First-principles data

| Formula | Space group | Theory | net magnetic moment μ [Bohr magnetons per atom] |
|---|---|---|---|
| Ni2Rh2Pt | I4/mmm | DFT (r2SCAN) | 0.0 |
| Au17Al12 | I-43m | DFT (PBEsol) | 0.0 |